Computed values

At the r²SCAN level, yttrium tin germanide (YSnGe) (Cmcm, no. 63) shows a number of electrons in occupied 4s states per Ge atom of 1.4, a DOS-weighted average of E − EF over occupied Ge 4s states of -8.34 eV, a number of electrons in occupied 4p states per Ge atom of 2.8 and a DOS-weighted average of E − EF over occupied Ge 4p states of -2.61 eV. According to r²SCAN, CaCO3 (P321) has an energy separation between the two highest valence bands of 0.02 eV. At the r²SCAN level, CuGa (C2/m) shows a real part of the dielectric function at 633 nm of -14 and an optical dielectric constant (imaginary part, 633 nm) of 28. According to r²SCAN, Ce2Ru2In3 intermetallic (Pnma, no. 62) has a density of states at the Fermi energy of 0.48 per eV per atom. According to r²SCAN, Na2Ni2PaS4 (C2/m) has a V/N of 19.0 Å^3/atom. According to r²SCAN, cerium iridium silicide (CeIr2Si) (I41/amd, no. 141) has an incompressibility of 170 GPa. At the HSE06 level, Hg2NiPoO6 (R-3) shows a calculated electronic band gap of 0.40 eV. At the r²SCAN level, Cu6LuO8I (Fm-3m, no. 225) shows a real part of the dielectric function at 633 nm of 4.4 and an optical dielectric constant (imaginary part, 633 nm) of 7.3. According to r²SCAN, ErAs (Fm-3m) has an average QTAIM charge of Er of 1.75 e and an average QTAIM charge of As of -1.75 e. At the r2SCAN shifted to the HSE06 gap level, K2DyPuO6 (Fm-3m) shows a photon energy hν at the 10 per micron onset of direct absorption of 3.22 eV, an α at 589 nm (direct transitions only) of 0.00 per μm and a maximum theoretical PV efficiency for a 0.5-micrometer-thick absorber (direct absorption only) of 2.8 %. At the r²SCAN level, La3CoIn intermetallic (Pm-3m, no. 221) shows an average QTAIM charge of La of 1.03 e, an average QTAIM charge of Co of -1.23 e and an average QTAIM charge of In of -1.86 e. According to r²SCAN, SrMgZn3 (P42/mmc) has a density of states at the Fermi energy of 0.56 per eV per atom. According to r2SCAN+rVV10, rubidium manganese tin selenide (Rb2MnSnSe4) (Fddd, no. 70) has an energy above the convex hull of 27 meV per atom, an E_coh of 3.44 eV per atom, a crystallographic density Dx of 4.22 g/cm^3 and a formation energy with SOC of -1.016 eV per atom. According to HSE06, NiSr2SbO6 (C2/m, no. 12) has a calculated electronic band gap of 0.96 eV. At the r2SCAN+rVV10 level, MoO3Cl (P1, no. 1) shows an effective mass of electrons of 0.43 mₑ. According to r2SCAN+U, C-type CrP3O9 (Cc) has a density of states effective mass for electrons of 8.1 mₑ, a 300 K effective density of conduction-band states NC of 5.8e+20 per cm³, an E(next same-spin CB) − E(lowest CB) of 0.00 eV, an opposite-spin CB edge relative to the overall CB minimum of 0.89 eV, a mh of 7.1 mₑ and a mh* (DOS) of 6.1 mₑ.